Simulation summary

crystal & symmetry & functional & remark & mixing energy relative to Y$_{4}$Co$_{3}$Ga and Y$_{4}$Ni$_{3}$Ga in the Pmm2 structure [meV/atom] \\
\hline
Y4CoNi2Ga & Pmm2 & HSE & doubtful: it includes the strain energy of another functional's geometry & 71.50 \\
Y$_{4}$Co$_{2}$NiGa & Pmm2 & AM05 & doubtful: it includes the strain energy of another functional's geometry & 0.457 \\